1. bare Cu(100) substrate, ordered monolayer of the phosphonic acid C4H11O3P (R-PO(OH)2 → RPO3* + H2, R = butyl), 4.51 molecules per nm², 2 per cell: optB88-vdW on rev-vdW-DF2 geometries (remark: not checked against measurements; noisy by about 0.05 eV) work function of the uncoated surface 4.83 eV
2. m-HfO2(001) on a-SiO2, O vacancy (charge 0; 0.5 Å into the monoclinic HfO2 from the interface; nearest its centre are Si at 1.7 Å, Hf at 2.1 Å and O at 2.4 Å) in a stack: PBEsol on HSE06 geometries (remark: atoms' shifts narrowly missed their lab check; one small model of the interface) initial-state O 1s binding-energy shift caused by the defect (one atom 2.7 Å from the defect's centre, the higher in value of 2 sorts there) 0.13 eV, initial-state O 1s binding-energy shift caused by the defect (one atom 2.8 Å from the defect's centre) -0.01 eV, initial-state Si 2p binding-energy shift caused by the defect (one atom 2.9 Å from the defect's centre) -0.22 eV, initial-state O 1s binding-energy shift caused by the defect (one atom 2.9 Å from the defect's centre, the lower in value of 2 sorts there) -0.08 eV, initial-state O 1s binding-energy shift caused by the defect (one atom 2.9 Å from the defect's centre, the higher in value of 2 sorts there) 0.13 eV, initial-state O 1s binding-energy shift caused by the defect (one atom 3.0 Å from the defect's centre) 0.11 eV
3. (OH + H)/Si(100)-(2×1) (one pair per dimer, all OH on one side of the row), surface Si atom (bonded to H and 2 Si, and to C of the adsorbate; 1.4 Å below the adsorbate-free surface's top heavy atom) beside reacted 3-hexyne (inserted into a surface Si-Si bond), coverage 0.85 per nm²: r2SCAN ΔSCF on r2SCAN+rVV10 geometries (remark: other products may be lower) core-level Si 2p3/2 binding energy (from the vacuum level of the adsorbate-free surface, calibrated to one measured line) 103.94 eV, core-level Si 2p3/2 binding-energy shift (relative to the substrate's own line) 0.37 eV, initial-state part of the Si 2p3/2 shift (relative to the substrate's own line) -0.10 eV, final-state (screening) part of the Si 2p3/2 shift (relative to the substrate's own line) 0.47 eV
4. gaseous ZrBr⁻, triplet, anion of: zirconium monobromide: ωB97X-D3(BJ) Zr-Br distance 2.605 Å
5. Ni(iPr-dad)2 adsorbed on Ni-terminated δ-Ni2Si(100) (axes b < a < c), iPr-dad: 1,4-diisopropyl-1,4-diazabutadiene: optB88-vdW//rev-vdW-DF2 (remark: the same calculation in rev-vdW-DF2 missed its lab check on binding energies) harmonic free energy of adsorption at 10 Pa (200 °C) -0.77 eV, harmonic free energy of adsorption at 10 Pa (300 °C) -0.44 eV, harmonic free energy of adsorption at 10 Pa (400 °C) -0.11 eV
6. [Ge(C2H4NO2)2(OH)2] in aqueous solution, octahedral, singlet, ligand bound by 2 amine N and 2 carboxyl O; ligand, in any protonation state: glycinate: ωB97M-V/SMD//B3LYP-D4 with 12 explicit outer waters total intrinsic atomic orbital charge on the outer waters -0.10 e
7. F at the coincidence interface of Mo(001) with TiN(001), one solute atom per 0.79 nm², matched at 8:9 surface cells, rotated by 45°, TiN strained by -0.7% and -0.7%: PBEsol (remark: the same calculation in r2SCAN missed its lab check; an idealized interface, with no sites tried inside the TiN) Rice-Wang change in the work of separation per solute atom (negative if embrittling) (solute on the TiN fracture surface) -1.79 eV
8. wurtzite GaN with B on 16.7% of the cation sites, stress-free, one quasi-random Ga40B8N48 cell: r2SCAN+rVV10 mean Bader charge of Ga 1.66 e, mean Bader charge of B 2.21 e, mean Bader charge of N -1.75 e
9. alpha-quartz SiO2 (P3221), C on Si's site, in its lowest form at each charge: DD-r2SCAN (remark: not checked against measurements) lowest principal value of the elastic dipole (positive if it expands the crystal) (charge 0) -10.0 eV, middle principal value of the elastic dipole (positive if it expands the crystal) (charge 0) -7.9 eV, highest principal value of the elastic dipole (positive if it expands the crystal) (charge 0) -3.6 eV
10. the aqueous oxidation of the Si-Si bond of SiH-Si under the dimer of a nine-atom cage cut from Si(100) and capped with H (a cluster model of silicon) by peracetic acid, 3 further explicit waters, etchant at 1 mol/L, one-step oxidation: r2SCAN-D4/SMD//B3LYP-D4 (remark: this method missed its lab check) Gibbs energy barrier at 25 °C (largest rise from the reactants or any minimum reached first) 71.7 kJ/mol, log10 of the Eyring rate per bond in s⁻¹ (25 °C, 1 mol/L of etchant) 0.2
11. oxygen-vacancy–nitrogen complex near the amorphous SiO2/amorphous InGaZnO4 interface (model no. 2), 0.4 Å into the amorphous SiO2 from interface 1: TASK (remark: one site in one model; shallow levels aren't counted) stable charge with the Fermi level at the VBM of amorphous InGaZnO4 0.00 e, stable charge with the Fermi level at the CBM of amorphous InGaZnO4 -1 e
12. CH3N(CH)CH3 adsorbed on the W(110) surface: rev-vdW-DF2 net Bader charge on the adsorbate -0.75 e, work function change on adsorption (one adsorbate per 1.14 nm²) -0.87 eV, highest harmonic wavenumber of the adsorbate 3034 cm-1
13. the reaction cyclo[C(CCH3)CHCH(O)CHCH]* → cyclo[C(CCH2)CHCH(O)CHCH]* + H* on Ru(10-11): rev-vdW-DF2 (remark: not checked against measurements) reaction energy (each species adsorbed separately) -0.34 eV
14. boundary between matrix and twin for (213) twinning in C11b-phase MoSi2: r2SCAN radius of the largest interstitial hole, to the nearest nucleus 1.91 Å
15. 2H-MoS2 (P6_3/mmc, no. 194), H_i-N_S associate, 2H polytype, at the measured lattice, charge 0, C3v symmetry, atom: the defect's N, with 1 H and 3 Mo as neighbours: r2SCAN on-site force constant (stiffest axis, with all other atoms held) 58.4 eV/Å², on-site force constant (middle axis, with all other atoms held) 16.6 eV/Å², on-site force constant (softest axis, with all other atoms held) 16.4 eV/Å²
16. zinc blende BP (F-43m, no. 216), Mg_i defect, charge +2, no free-carrier scattering, 1e20 defects/cm³: r2SCAN + T-matrix and Boltzmann transport (remark: this method missed its lab check on dopants that give free carriers) lattice thermal conductivity at 300 K (free paths limited by boundaries to 20 nm) 25.1 W/(m K), lattice thermal conductivity at 300 K (free paths limited by boundaries to 100 nm) 57.3 W/(m K), lattice thermal conductivity at 300 K (free paths limited by boundaries to 1000 nm) 125 W/(m K)
17. anatase TiO2 with 1 B for Ti and 1 Ta for Ti in 8 formula units, lowest arrangement found, stress-free, space group P1, the ideal anatase cell's axes a ≤ b, single domain at 0 K and fixed strain: PBEsol (remark: the same calculation in r2SCAN+rVV10 missed its lab check; the cell is polar, so this may be a frozen ferroelectric's response) permittivity between fields of ±1 MV/cm (along b) 48.5, polarization induced by 1 MV/cm (along b, in the stiffer sense) 4.14 μC/cm², energy density stored at 1 MV/cm (along b, in the stiffer sense) 2.05 J/cm³, polarization induced by 1 MV/cm (along b, in the softer sense) 4.28 μC/cm², energy density stored at 1 MV/cm (along b, in the softer sense) 2.14 J/cm³
18. c-BN, Cl_N defect: r2SCAN with HSE06 band edges (remark: a charge may not be stable; the host's gap may be too narrow) transition level above valence band (0/-1) 5.62 eV, transition level below conduction band (0/-1) 0.17 eV, transition level above valence band (-1/-2) 5.78 eV, transition level below conduction band (-1/-2) 0.01 eV
19. gas-phase dissociative electron attachment e⁻ + 2-C4F6 → CF3CCCF2 + F⁻, parent molecule: hexafluoro-2-butyne: B2GP-PLYP-D3(BJ)//ωB97X-D3(BJ) (remark: not checked against measurements) thermochemical threshold energy at 0 K 1.53 eV
20. CoSi2, non-close-packed step running along [11-2] on the (111) surface, fluorite structure, unreconstructed, terrace ending in a whole Si-Co-Si layer, one layer high, from the vicinal (375) surface with terraces 9.4 Å wide, second lowest-energy edge termination in PBEsol at midway chemical potentials, whose least coordinated atom is Si with 5 neighbours, stoichiometric: LDA on rescaled PBEsol geometries (remark: such dipoles came out smaller than the few measured ones) step dipole moment per period (positive if it lowers the work function) 0.314 D
21. O vacancy with added NH near the a-Al2O3/a-In3GaZn2O8 interface, 0.4 Å into the amorphous In3GaZn2O8 from interface 1: HISS (remark: one site in one model; a lower structure may be missing; includes a wider rearrangement of the stack; not checked against measurements) passivation reaction energy (negative if exothermic) exchanging atoms with N2 molecules and H2 molecules (Fermi level at mid-gap of amorphous In3GaZn2O8) 0.87 eV, passivation reaction energy (negative if exothermic) from NH3, releasing H2 (Fermi level at mid-gap of amorphous In3GaZn2O8) 2.10 eV
22. corundum (Al2O3), Pd_Al defect, net spin 2 μB at charge -1 and 1 μB at charge -2: DD-r2SCAN (remark: such values missed their lab check) relaxation energy (charge -1, from the geometry of charge -2) 1.60 eV, Huang Rhys factor (charge -1, from the geometry of charge -2) 35, effective phonon energy (charge -1, along the -1/-2 configuration coordinate) 38 meV, relaxation energy (charge -2, from the geometry of charge -1) 1.59 eV, Huang Rhys factor (charge -2, from the geometry of charge -1) 38, effective phonon energy (charge -2, along the -1/-2 configuration coordinate) 35 meV
23. densified glassy SiO2 with a single Na interstitial, charge +1, mean over cells: r2SCAN (remark: not checked against measurements; the glass is a bond-switching model) barrier to migrate 10 Å from its lowest site 0.95 eV
24. gaseous FeI(CO)2, name: dicarbonyliodoiron: ωB97M-V without VV10//ωB97X-D3(BJ) dipole moment 4.46 D